Calculated properties

[HSEsol] Al8Cd8Sb7AsTe8 [No. 1]: computed band gap with spin-orbit coupling = 1.46 eV, density = 5.20 g/cm³, energy above competing phases = 28 meV/atom
[B3LYP] Ga32O47Se [No. 5]: computed band gap with spin-orbit coupling = 3.33 eV, density = 6.27 g/cm³, energy above competing phases = 110 meV/atom
[HSE06 hybrid DFT] Zr12Ca7BaO32 [No. 8]: computed band gap with spin-orbit coupling = 5.39 eV
[HSE06 hybrid DFT] GaEr7Na24Br48 [No. 2] (remark: 4f levels left out): computed band gap with spin-orbit coupling = 3.87 eV